amorphous SiO2 with 4.1 OH/nm², reaction O-H* + SiH4 → O-SiH3* + H2, supercell area 1.45 nm², p_gas = 10 Pa by transition-state theory on optB88-vdW//r²SCAN+rVV10 (remark: not checked against measurements; one patch of a glass that a learned potential made; the slab has a lower form) -> log10 k_des (k_des in s⁻¹) for the gaseous product at 250 °C 12.3